rSCAN gives zincblende CdSe ((001) biaxial strain, ε∥ = +1.6%, ε⊥ = 0) a calculated minimum direct band gap of 0.923 eV. Experiment gives unstrained CdSe (zincblende, F-43m) a band gap of 1.7 eV (300 K).